DFT results

InScBrI3 (space group P1) by optB88-vdW → average electron effective mass 2.75 mₑ
rhombohedral BiCuRb2Cs3Sb (space group R3m, rhombohedral), at 6 GPa by BEEF-vdW → average electron effective mass 0.48 mₑ
monoclinic BeCd3S2Te2 (space group Pm, monoclinic) by DFT-PBEsol → average electron effective mass 0.12 mₑ
Ba2AuO2I (space group R-3m) by DFT (r2SCAN) → average electron effective mass 0.62 mₑ
ZnHg3STe3 (space group R3m) by MVS → average electron effective mass 0.11 mₑ
triclinic Mg4SiGe3P2As6 (space group P1, triclinic) by GLLB-SC → average electron effective mass 0.64 mₑ
monoclinic BiBaBS4 (space group C2/m, monoclinic) by DFT (r2SCAN) → average electron effective mass 0.59 mₑ
triclinic C2H18CdN2O12S2 (space group P-1, triclinic), +1.6% biaxial strain in the (001) plane by r²SCAN+D3(BJ) → average electron effective mass 0.83 mₑ
rhombohedral Ga4B3As7 (space group R3, rhombohedral) by MS0 → average electron effective mass 0.31 mₑ
C4H4N8O2 (space group P21/c), -1.2% uniaxial strain along [001] by HSE06+D3 → average electron effective mass 4.86 mₑ
PF3 (space group P63), at 2 GPa by r²SCAN+D3(BJ) (remark: doubtful) → average electron effective mass 1.77 mₑ
cubic perovskite MnTlCl3 (space group Pm-3m, cubic) by DFT (r2SCAN) (remark: doubtful) → average electron effective mass 1.04 mₑ
monoclinic C4H10Se (space group P21, monoclinic), at 3 GPa by HSE06+D3(BJ) → average electron effective mass 0.89 mₑ
monoclinic TeAsI (space group P21/m, monoclinic), +2.4% biaxial strain in the (100) plane, other dimensions held by PBEsol+D3(BJ) (remark: doubtful) → average electron effective mass 0.25 mₑ
triclinic C8H9N3O2Se2 (space group P-1, triclinic) by DFT (LDA) (remark: doubtful) → average electron effective mass 3.37 mₑ
Al5Sb3As2 (space group C2) by r²SCAN+D3(BJ) (remark: doubtful) → average electron effective mass 0.34 mₑ
rhombohedral InAlMgSiO6 (space group R3, rhombohedral) by vdW-DF-cx → average electron effective mass 0.36 mₑ
orthorhombic C6H2Br2N2O (space group P212121, orthorhombic), at 4 GPa by OFR2 → average electron effective mass 3.40 mₑ
orthorhombic GeP (space group Cmc21, orthorhombic) by rev-vdW-DF2 → average electron effective mass 0.32 mₑ
hexagonal InBr2I (space group P63/mmc, hexagonal) by DFT (r2SCAN) (remark: doubtful: it relaxed to a cell whose proportions differ from the given one's by over 8%) → average electron effective mass 0.64 mₑ
BaGe3O4 (space group P-62c), +0.8% biaxial strain in the (10-10) plane by DFT (r2SCAN) → average electron effective mass 0.53 mₑ
trigonal Bi2CaO6 (space group P-31m, trigonal) by DFT (r2SCAN) → average electron effective mass 0.37 mₑ
trigonal Cd8SSe7 (space group P3m1, trigonal) by DFT-PBEsol → average electron effective mass 0.06 mₑ
Pb4GeSe5 (space group I4) by mBEEF → average electron effective mass 0.26 mₑ